- B2 LuIr [Pm-3m], r2SCAN structure: PBEsol + Boltzmann transport with a constant relaxation time (remark: the same calculation in r2SCAN missed its lab check on Hall coefficients for a constant mean free path; the mean Hall coefficient's sign depends on the scattering that is assumed) low-field Hall coefficient R_0 at T = 295 K 4.78 ×10⁻¹⁰ m³/C